First-principles data

compound	space group	case	method	result
beryllium cadmium mercury sulfide BeCdHgS₃	P3m1	-	HSE06	mean electron mass 0.18 m_e
Ca2PdIrIn	Pmmn	Pmmn order with 0% unlike pairs	PBEsol	energy of formation -0.6 eV/atom
intermetallic AuZn₂Ga	P4/mmm	-	PBEsol+D3(BJ)	volume 15 Å³/atom
rubidium thallium copper hydride RbTlCu₂H₄	F4̄3m	-	r²SCAN0	theoretical band gap 3.1 eV
Ca2In3MnS8	R-3m	-	PBEsol+DMFT	theoretical band gap 0.0 eV
titanium molybdenum selenide Ti₃MoSe₆	R3̄	-	PBEsol+DMFT	largest lasting moment of a d shell in the paramagnet 1.341 μB; largest instantaneous moment of a d shell 2.112 μB
Ca2HgO3	Immm	-	r²SCAN	density 6.529 g/cm³; mean distance to the nearest neighbour 2.368 Å; lattice constant a 3.435 Å; lattice constant b 4.778 Å; lattice constant c 10.19 Å; mean distance from the Hg site to its 6 nearest neighbours 2.456 Å
BaSrZrTaO₆	P4₂/mmc	-	r²SCAN	volume 14 Å³/atom